Computed values

w-AlN, Be_Al-Ti_Al complex, charge -1, spin 1/2, about Cs symmetry, nucleus: Al with 4 N at 1.85 to 1.90 Å, 3.22 Å from the atom with the most spin, mean of 2 alike | DD-PBE0 on HSE06 geometries (remark: the isotropic part lacks core polarization) | ²⁷Al Fermi contact coupling A_iso 8.70 MHz | b(²⁷Al) = (A_∥ − A_iso)/2 0.86 MHz